DFT results

AlHF* dissociation to AlH* + F* at the (0001) surface of ruthenium was studied in rev-vdW-DF2, where its Al-F distance in the transition state (breaking bond) equals 2.68 Å, its magnitude of the transition state's imaginary frequency (rigid slab) equals 149 cm-1, its net Bader charge on the adsorbate in the transition state equals 0.42 e and its zero-point correction to the forward barrier equals -0.04 eV.

Within harmonic transition-state theory on r²SCAN+rVV10//rev-vdW-DF2, Al(CH₃)₂ClF(ads) → Al(CH₃)₂F(ads) + Cl(ads) on IrAl(110) with mixed Al/Ir termination (remark: the same calculation in rev-vdW-DF2 missed its lab check on barriers; only an estimate, as no saddle converged) is found to have a log10 of the forward rate constant in s⁻¹ (200 °C) of 7.9, a log10 of the forward rate constant in s⁻¹ (300 °C) of 8.7, a log10 of the forward rate constant in s⁻¹ (400 °C) of 9.4 and a log10 of the backward rate constant in s⁻¹ (300 °C, per site at unit coverages) of 5.1.

gas-phase bond cleavage in HfCl₃Br⁻ yielding HfCl₃ + Br⁻ was studied in ωB97M-V//ωB97X-D3(BJ) (remark: not checked against measurements), where its dissociation energy at 0 K equals 2.45 eV.

Within PBE0-D3(BJ)//ωB97X-D3(BJ), the gas-phase dissociative ionization e⁻ + SiMeBr → SiMe + Br⁺ + 2 e⁻ (remark: not checked against measurements) is found to have a thermochemical threshold energy at 0 K of 15.59 eV.